{"compound": "a free-standing (100) film of 8 cation layers cut from tetragonal (P42/nmc) HfO2", "system": "indexed on a 3.6 × 3.6 × 5.2 Å cell, with 3 × (O replaced by NH) on each face per 37 Å² cell", "method": "HSE06 on r2SCAN+rVV10 geometries", "remark": "not checked against measurements; it may have no barrier to the lower form; sensitive to the arrangement of H; only metastable; the k-mesh can miss a band edge", "EA (bulk band edge, mean of both faces) [eV]": -0.20}
{"compound": "isolated slab with 4 metal-atom layers built from bulk P42/nmc Hf0.5Zr0.5O2 in the (110) orientation", "system": "indexed with a = 3.6 Å, b = 3.6 Å, c = 5.2 Å, alternating Hf/Zr planes, unpassivated, symmetry imposed", "method": "one-shot HSE06 on r2SCAN+rVV10 orbitals and geometries", "remark": "not checked against measurements; keeps its phase only while its symmetry is held; the k-mesh can miss a band edge", "EA (bulk band edge, mean of both faces) [eV]": 2.99}
{"compound": "a free-standing (101) film of 8 cation layers cut from non-polar orthorhombic (Pbcn) ZrO2", "system": "indexed on a 5.0 × 5.6 × 5.2 Å cell, with 2 H2O taken up on each face per 41 Å² cell", "method": "r2SCAN+rVV10", "remark": "not checked against measurements; the Pbcn crystal isn't quite a minimum; it may have no barrier to the lower form; sensitive to the arrangement of H; only metastable; the k-mesh can miss a band edge", "EA (bulk band edge, mean of both faces) [eV]": 1.98}